Computed values

[AFQMC on cohesion (against r²SCAN+rVV10)] BaBS3 (P1): cohesive energy correction ΔE_coh from AFQMC = -0.16 eV per atom